r2SCANh predicts that H substituting for O (4-fold site) in YVO3 [Pnma] (1 in 24) has a computed energy gap between occupied and unoccupied states of 0.564 eV, a total magnetic moment per cell of 17 μB and a largest local magnetic moment (spin contribution) of 1.873 μB. DFT (r2SCAN) gives V substituting for Sr in SrHfO3 [Pnma] (1 in 8) a computed energy gap between occupied and unoccupied states of 1.741 eV. r2SCAN0 predicts that Cu2ZnSnSe4 [I-42m] has a computed energy gap between occupied and unoccupied states of 1.465 eV. HSEsol predicts that Ga6InAs6Sb [Cm, No. 8] has a computed energy gap between occupied and unoccupied states of 0.199 eV. hybrid DFT (HSE06) gives neutral osmium on the antimony site in OsNbSb [F-43m, No. 216] (24-atom cell) (remark: doubtful: the moment doesn't fit the electron count, so bands are partly filled on this k-mesh) a computed energy gap between occupied and unoccupied states of 0.000 eV, a total magnetic moment per cell of 1.25 μB and a largest local magnetic moment (spin contribution) of 0.709 μB. HISS gives vanadium at the zirconium position in Ruddlesden-Popper ZrBa2O4 (1 in 5) a computed energy gap between occupied and unoccupied states of 4.487 eV, a total magnetic moment per cell of 1 μB and a largest local magnetic moment (spin contribution) of 0.864 μB. HISS predicts that a neutral cadmium-site vacancy (site 3 of 3) in Zn2Cd3MgO6 [Pm, No. 6] (24-atom cell) has a computed energy gap between occupied and unoccupied states of 1.646 eV, a total magnetic moment per cell of 2 μB and a largest local magnetic moment (spin contribution) of 0.729 μB. DFT-PBEsol predicts that a neutral O interstitial in CaRuO4 [I41] (24-atom cell) has a computed energy gap between occupied and unoccupied states of 0.017 eV. GW (G0W0@r2SCAN) predicts that antimony at the mercury position in ZnHgMgS3 [C2, No. 5] (1 in 5) has a computed energy gap between occupied and unoccupied states of 1.150 eV. optPBE-vdW gives neutral manganese on the selenium site in InMn2CuSe4 [I-42m, No. 121] (32-atom cell) (remark: doubtful: the moment doesn't fit the electron count, so bands are partly filled on this k-mesh) a computed energy gap between occupied and unoccupied states of 0.000 eV. TASK gives a neutral arsenic-site vacancy in Au3Rb2CsAs2 [R-3m, No. 166] (32-atom cell) a computed energy gap between occupied and unoccupied states of 0.323 eV. DFT (LDA) gives AlSc4YN6 [P3m1, No. 156] a computed energy gap between occupied and unoccupied states of 0.000 eV. vdW-DF2 predicts that Sn substituting for Ga in La5Ru3Ga2 [I213] (1 in 8) has a computed energy gap between occupied and unoccupied states of 0.000 eV. rMS-RPBEl predicts that HgAg2GeSe2Te2 [C2, No. 5] has a computed energy gap between occupied and unoccupied states of 0.060 eV. DFT-PBEsol gives CuFr5O2Po [P4/mmm, No. 123] a computed energy gap between occupied and unoccupied states of 0.158 eV. DFT (LDA) predicts that AlSc5N6 [Pmmm, No. 47] has a computed energy gap between occupied and unoccupied states of 0.054 eV. r2SCAN+D3(BJ)-ATM predicts that scandium at the barium position in K2NiF4-type barium orthostannate (1 in 10) (remark: doubtful: a missing or small moment may come from starting with too little spin, or none) has a computed energy gap between occupied and unoccupied states of 0.000 eV. HSE06+D3(BJ) predicts that As [P-3m1] has a computed energy gap between occupied and unoccupied states of 0.000 eV. hybrid DFT (HSE06) predicts that strontium at the barium position in beta-Cu2BaS2 (1 in 5) has a computed energy gap between occupied and unoccupied states of 1.610 eV. rVV10 gives Fe substituting for Pt in 1T-PtS2 [P-3m1] (1 in 9) (remark: doubtful: the moment doesn't fit the electron count, so bands are partly filled on this k-mesh) a computed energy gap between occupied and unoccupied states of 0.000 eV. hybrid DFT (HSE06) gives a neutral tellurium interstitial in MnTe2S6 [C2/m, No. 12] (27-atom cell) (remark: doubtful: the moment doesn't fit the electron count, so bands are partly filled on this k-mesh) a computed energy gap between occupied and unoccupied states of 0.000 eV, a total magnetic moment per cell of 10.25 μB and a largest local magnetic moment (spin contribution) of 3.909 μB. DFT (LDA) gives neutral sulfur on the tin site (next to 3 S and 3 Se) in ordered Sn0.5Ge0.5S0.5Se1.5 [P3m1, No. 156] (36-atom cell) a computed energy gap between occupied and unoccupied states of 0.074 eV. hybrid DFT (HSE06) gives a neutral gallium-site vacancy (site 6 of 7) in Ga7PAs6 [Cm, No. 8] (42-atom cell) a computed energy gap between occupied and unoccupied states of 0.000 eV. HSE03 gives a neutral lead-site vacancy in PbHgO3 [R-3, No. 148] (40-atom cell) a computed energy gap between occupied and unoccupied states of 0.000 eV.